ZrSi₂ (#63), C49 structure, axes c < a < b, in shear on (100) along [001], other stresses relaxed
functional: r²SCAN
minimum eigenvalue of the acoustic tensor at 7% shear strain: 64.9 GPa
minimum eigenvalue of the acoustic tensor at 10.5% shear strain: 55.4 GPa

N₂O(ads) → NO(ads) + N(ads) on Rh(111) at a CH₂CHCH₂ precoverage of 3.0 nm⁻², 1.01 nm² cell
functional: harmonic transition-state theory on optB88-vdW//rev-vdW-DF2
remark: the same calculation in rev-vdW-DF2 missed its lab check on clean surfaces' barriers
base-10 logarithm of the forward reaction rate constant in s⁻¹ at 200 °C: 9.6
base-10 logarithm of the forward reaction rate constant in s⁻¹ at 300 °C: 10.1
base-10 logarithm of the forward reaction rate constant in s⁻¹ at 400 °C: 10.4
log10 of the reverse rate coefficient in s⁻¹ per surface site at 300 °C, for unit coverages of the reacting species: -4.2
common logarithm of the reaction probability per surface collision from the gas phase at 300 °C, layer blocking not included: -0.1

clean Ru(101̄0) surface, recoil ejection of Ru from the surface, kick along the outward normal to the Ru atom, which has 10 Ru-Ru bonds to the surface and lies 0.68 Å below the highest atom, 0.92 nm² cell at 0 K, one trajectory after a recoil of 8.884 eV
functional: r²SCAN molecular dynamics
potential energy gain after 109.38 fs: 6.49 eV
potential energy gain after 139.52 fs: 7.49 eV
potential energy gain after 175.38 fs: 7.94 eV
potential energy gain after 223.38 fs: 8.06 eV

amorphous InGaZnO₄ with 6.9 OH/nm², band of the antisymmetric deformation of CH3 bonded to N (4 modes per cell) at the reacting site before the step O-H* + O-SiMe2(NMe2)* → (O)2SiMe2* + HNMe2 (earlier: SiMe2(NMe2)2 binds at O-H and loses NMe2 as HNMe2), 1.2 nm² cell
functional: GGA-PBEsol
remark: not checked against measurements; one small patch, and a learned potential made the glass
infrared band strength per cell for out-of-plane polarisation: 4.7 km/mol

amorphous indium gallium oxide with an atomic In:Ga ratio of 1:1, O atom (bonded to 2 In and 1 Ga; 2.61 Å from the defect) at an O vacancy with one H 3.3 Å away (charge -1; as H on metal; the missing O was bonded to 1 In and 2 Ga; the metals nearest to the vacant site are In at 1.5 Å, Ga at 1.7 Å, Ga at 2.7 Å, Ga at 3.5 Å and In at 3.7 Å)
functional: r²SCAN
remark: not checked against measurements; a learned potential made the glass; metals trap two of the electrons, and in HSE06 such forms are almost never as stable as charge +1; without the cell's charged background, about 0.2 eV higher per unit of positive charge; with the core hole its sign may differ
ΔE_B(O 1s, initial state) with respect to the pristine-film O average: 0.32 eV
initial-state O 1s core-level shift (CLS) from the same atom's binding energy in the pristine structure: 0.77 eV

m-HfO₂(010) with TiN(001) top and bottom electrodes and 7.5 additional O atoms per nm², Ti atom (bonded to 5 N at 2.00 to 2.17 Å; 2.2 Å from the defect's centre; 4.5 Å into the electrode from the electrode's outer plane) at an N vacancy (4.4 Å into the electrode from the electrode's outer plane) in a stack
functional: r²SCAN ΔSCF
remark: atoms' shifts narrowly missed their lab check; one small model of the interface
ΔE_B(Ti 2p) relative to the same atom in the defect-free system: -0.19 eV

*SiH₃N(C(CH₃)(NCH(CH₃)₂))(CH(CH₃)₂) → *iPr-amd + *SiH₃ step on copper (111), iPr-amd: N,N'-diisopropylacetamidinate
functional: r²SCAN+rVV10//rev-vdW-DF2
remark: the same calculation in rev-vdW-DF2 missed its lab check
energy of the activated complex relative to the reactant in the gas phase: -1.04 eV

low quartz (SiO₂), Sn–Cu defect pair (Sn_Si–Cuᵢ), in its lowest form at each charge
functional: HSE
remark: the supercell may bias an open shell's anisotropy; not checked against measurements
shift of the defect formation energy on -1.5% hydrostatic volume change, q = +2, Fermi level pinned at the valence band maximum: 34 meV
shift of the defect formation energy on +1.5% hydrostatic volume change, q = +2, Fermi level pinned at the valence band maximum: -18 meV
change in defect formation energy at -2% biaxial strain in the (001) plane for charge state +2, with the Fermi level at the VBM: 160 meV
change in defect formation energy at +2% biaxial strain in the (001) plane for charge state +2, with the Fermi level at the VBM: -81 meV
formation energy at -1% strain under [100] uniaxial stress relative to the unstrained crystal, charge state +2, energetically most favourable orientation, Fermi level at the valence band maximum: -11 meV
formation energy at +1% strain under [100] uniaxial stress relative to the unstrained crystal, charge state +2, energetically most favourable orientation, Fermi level at the valence band maximum: -64 meV

cleavage of the Al–P bond by HF in water for the Al(OH)₂(H₂O)-PH₂ cluster model of AlP, 3 further explicit waters, etchant at 1 mol/L, a path on which the metal first binds the new group
functional: r²SCAN-D4/SMD//B3LYP-D4
remark: this method missed its lab check; the change with temperature is unreliable; the metal has fewer neighbors than in many solids, so may react far more easily than its film; the metal may hold too few waters; ωB97M-V's barriers on metals are below measured ones
log10 of the reaction rate per bond in 1/s from the Eyring equation at 80 °C with 1 M etchant: 7.3

monoclinic HfO2 (P21/c), Ti on Hf's site next to interstitial H, net spin 0 μB at charge +1 and 1 μB at charge 0, in a metastable form at charge +1
functional: DD-r²SCAN
(+/0) thermodynamic transition level above the valence band edge: 3.60 eV
(+/0) thermodynamic transition level below the conduction band edge: 2.98 eV

unsupported 3-cation-layer (100) slab cleaved from ferroelectric o-ZrO₂ (Pca21), polar axis c, bare
functional: r²SCAN+rVV10
remark: not checked against measurements; it may have no barrier to the lower form; only metastable
mean Bader charge of the cations in cation layer 1 from the higher-vacuum-level face: 2.57 e
mean Bader charge of the cations in cation layer 2 from the higher-vacuum-level face: 2.67 e
mean Bader charge of the cations in cation layer 3 from the higher-vacuum-level face: 2.60 e

amorphous gallium zinc oxide with an atomic Ga:Zn ratio of 1:1, Zn atom (bonded to 5 O; 3.83 Å from the defect) at an O vacancy holding one H (charge +1; as H on metal; the missing O was bonded to 2 Ga and 1 Zn; nearest metals Ga at 1.8 Å, Zn at 2.1 Å, Ga at 2.8 Å, Zn at 2.9 Å and Ga at 3.2 Å)
functional: LAK on r²SCAN geometries
remark: such values missed their lab check; a learned potential made the glass; the sign means little, as η is near 1
⁶⁷Zn NQCC (C_Q): -19.8 MHz

the reaction Zr(CH3O)(MeCp)2(CH3)* → Zr(cyclo[C(CH2)CHCHCHCH])(CH3O)(MeCp)(CH3)* + H* on Al-terminated D023-ZrAl3(110)
functional: RPBE//rev-vdW-DF2
remark: this method puts whole depositions too far uphill
reaction energy at infinite separation of the adsorbed species: 0.18 eV

interstitially incorporated Mo in amorphous ZrO₂, charge +1, Fermi level at mid-gap, mean over cells' lowest sites
functional: HSE06 on r²SCAN geometries
remark: not checked against measurements; a learned potential made the glass; charge or spin leaves the guest in some cells
incorporation energy relative to an isolated Mo atom: -3.55 eV

2H-WSe₂:C (P63/mmc, [C] = 6.7×10²⁰ cm⁻³, 2.08% of Se sites), bulk layered crystal, periodic array of neutral dopants, at the undoped r2SCAN+rVV10 lattice, no spin-orbit coupling
functional: r²SCAN on r²SCAN+rVV10 geometries
remark: not checked against measurements; the valence band edge is ill-defined
calculated average energy of the dopant-induced band in the gap above E_v: 0.57 eV
calculated bottom of the impurity band in the band gap, measured from the valence band maximum: 0.56 eV
calculated E_max(in-gap impurity band) − E_v: 0.62 eV
fractional occupancy f of the in-gap impurity band: 0.0 %
proportion of the impurity-induced gap states residing on carbon: 17 %
combined contribution of the sites adjacent to the C dopant to the in-gap defect band: 10 %

clean GaN(101̄0), surface Ga atom (bonded to 3 N, and to N of the adsorbate; 0.1 Å below the adsorbate-free surface's top heavy atom; one of 2 alike) beside intact adsorbed N2H4, coverage 1.01 per nm²
functional: HSE06 ΔSCF on r²SCAN+rVV10 geometries
remark: its lab check passed, but had no case like this
ΔBE(Ga 2p3/2) vs. the substrate peak: 0.46 eV

TaN (#189), interstitial Sn (Snᵢ) diffusion
functional: RPBE on r²SCAN geometries
remark: not checked against measurements
migration barrier E_m (∥ [001]): 3.28 eV
upper bound on the barrier to 3D long-range migration, E_m: 3.87 eV

amorphous In-Ga-Zn-O (In:Ga:Zn = 3:2:1), O atom (bonded to 1 In and 2 Ga; 2.56 Å from the defect) at interstitial H (charge -1; as H on metal; nearest metals In at 1.8 Å, Ga at 2.4 Å, Ga at 2.9 Å, In at 2.9 Å and Zn at 3.0 Å)
functional: HSE06 on r²SCAN geometries
remark: such values missed their lab check; a learned potential made the glass; usually not the lowest form at this charge
¹⁷O quadrupole coupling constant (C_Q): 5.96 MHz

a single V adatom on W(100)
functional: r²SCAN+rVV10
remark: this method missed its lab check on barriers; the program warned about an electronic state; the slab's magnetism may be an artefact
activation energy for adatom hopping along the easiest direction: 1.186 eV
hopping barrier in the direction with the second-lowest diffusion barrier: 1.640 eV
surface exchange barrier: 2.159 eV

wurtzite AlN, Sc–vacancy defect pair (ScAl–VAl), charge 0, spin 3/2, about Cs symmetry, nucleus: N with 3 Al at 1.87 to 1.89 Å, with the most spin, mean of 2 alike
functional: PBEsol on HSE06 geometries
a_iso(¹⁴N): 7.44 MHz
¹⁴N anisotropic hyperfine constant b (A∥ = a + 2b): 9.84 MHz
¹⁴N nuclear quadrupole coupling constant: 4.23 MHz
Voronoi atomic spin population ρ: 0.665 electrons

Ti on Al's site in a stack of amorphous Al2O3 between Ru(0001) electrodes, 2.3 Å from the electrode's outer plane at interface 1, at a site bonded to 3 O + 2 Ru, 10.5×10¹³ per cm²
functional: LAK
remark: one site in one model; not checked against measurements
formation energy at the electrode's Fermi level (against hcp Ti and fcc Al): 0.12 eV

antiparallel bilayer of CdI2-type ZnCl2 on PtS2 midway between AbC AcB and AbC BaC stacking, sites lettered from the bottom, anions in capitals, strained to a common lattice
functional: HSE06-D3(BJ) on r²SCAN+rVV10 geometries
remark: not checked against measurements; sensitive to the layer spacing, which this method didn't relax
total energy minus that of the AbC AcB-stacked structure: 16.97 meV per unit cell

AlTi (#123), free-standing 2.31 nm thick (111) film, indices of the four-atom cell, 10 atomic layers
functional: RPBE on rescaled r²SCAN geometries
remark: this method missed its lab check on elements' work functions
electron work function: 4.20 eV

Ge–O bond cleavage of the Ge(GeH₃)(OH)₂–OGeH₃ cluster (native GeOx model) by OH⁻ in water, 3 further explicit waters, etchant at 1 mol/L, associative path
functional: r²SCAN-D4/SMD//B3LYP-D4
remark: this method missed its lab check
maximum Gibbs energy rise from the reactants or any minimum to a later transition state at 25 °C: 27.2 kJ mol⁻¹
log10 of the reaction rate per bond in 1/s from the Eyring equation at 25 °C with 1 M etchant: 8.0